DFT results

With r²SCANh, we obtain for HfGeO4 (Cmcm) an E_form of -2.69 eV atom⁻¹. Calculations on ZnTiWO6 (P21) with r²SCAN yield a V/N of 12.2 Å^3/atom. Calculations on a (10-10) slab of YWN3 (R3c) with r²SCAN yield a specific surface energy of 1.64 J/m2. With r²SCANh, we obtain for pyrochlore Gd2Mn2O7 an energy gap at the r²SCANh level of 2.38 eV and an E_g,dir − E_g (r2SCANh) of 0.05 eV. With r²SCAN, we obtain for a (1 1 0) slab of LiCdSb (F-43m) an IP of 4.19 eV. With r²SCAN+rVV10, we obtain for BiNOF6 (P1) (no spin) an E_form of -1.58 eV atom⁻¹. With r²SCANh, we obtain for Hg5Zn7S12 (I-4) a net magnetic moment μ of 0.00 μ_B/atom. With r²SCAN, from the optical spectrum, we obtain for Y2SnSe2 (P4/nmm) a plasma frequency of the Drude term of 4.40 eV. Calculations on LaCuO2 (P6_3/mmc) with r²SCAN yield a direction-averaged CLTE at room temperature (full QHA with r2SCAN) of 3.4 ppm/°C, a fraction of the positive contribution to thermal expansion canceled by modes with negative Grüneisen parameters at room temperature (r2SCAN) of 48 %, a lowest linear thermal expansion coefficient in any direction at room temperature (r2SCAN) of 3.1 ppm/°C and a maximum coefficient of linear thermal expansion in any direction at room temperature (r2SCAN) of 3.6 ppm/°C. With r²SCAN, we obtain for a (2 1 1) slab of TiNbRu2 (Fm-3m) a specific surface energy of 2.45 J/m2. Calculations on (S4)(S6)(As4O6)2 (Cm) with G0W0@r²SCAN, before the exciton yield a calculated QP gap E_g (G₀W₀, no e–h interaction) of 2.62 eV. With G0W0@HSE06, we obtain for CsRbBi2 (P212121) (start: HSE06) a minimum direct G0W0 band gap (HSE06 starting point) of 1.01 eV and an excess of the smallest direct quasiparticle bandgap over the fundamental one in one-shot GW from HSE06 of 0.00 eV.